Cu₂Y₃Zn₉ in Immm, no. 71 | r2SCAN | hyperbolic bandwidth 0.00 eV | average interband ε₂ between 800 and 2500 nm 48
CrPd₆Te₂ in I4mm, no. 107 | r2SCAN | product of resistivity and electron mean free path along the least favourable axis 41.0 ×10⁻¹⁶ Ω m²
GaGePt₄ in P4/mmm, no. 123 | r2SCAN | volume-normalised absorption cross-section of a small spherical particle in water over 400–700 nm 18 μm²/μm³ | volume-normalised absorption cross-section of a small spherical particle in water over 700–1350 nm 4.6 μm²/μm³
AgIr₃Y₄ in P4/mmm, no. 123 | r2SCAN | bulk elastic modulus 119 GPa
Ag₂F₇GaMg in Imma, no. 74 | r2SCAN shifted to the HSE06 gap | static index of refraction (electronic only) 1.54 | ε_inf 2.37 | refractive index at 589 nm 1.55 | optical anisotropy Δn in the long-wavelength limit 0.002 | birefringence (λ = 589 nm) 0.002 | Abbe value 64
BaO₃Pb in Imma, no. 74 | r2SCAN | single-crystal elastic constant C44 51.3 GPa | single-crystal elastic constant C55 24.1 GPa | single-crystal elastic constant C66 22.7 GPa
AlMnOs₂ in Fm3̄m, no. 225 | r2SCAN | Mn-projected spin moment magnitude from a calculation with spin-orbit coupling 2.75 Bohr magnetons
Ag2BiV3S6 in P-62m | r2SCAN | product of resistivity and electron mean free path along the least favourable axis 95.7 ×10⁻¹⁶ Ω m²